Simulation summary

Within VASP (PBEsol with hybrid band edges), 900 °C-grown Ge with 10^20.22/cm³ Ga doping and 10^20.3/cm³ Sn co-doping is found to have a log10 of the holes per cm³ of 20.22, a log10 of the compensating charge per cm³ of 14.09 and a supersaturation of -0.313 eV.
Sr2BiGaO6 (space group P21/c) was studied in DFT-r2SCAN, where its net magnetic moment equals 0.00 μB per atom.
Within r2SCAN+rVV10, the (11-21) surface of LaPt2B (space group P6222) is found to have a surface energy of 1.60 J/m².
Within GW (G₀W₀@r2SCAN), Ac2O3 (space group P-3m1) is found to have a theoretical band gap of 5.24 eV.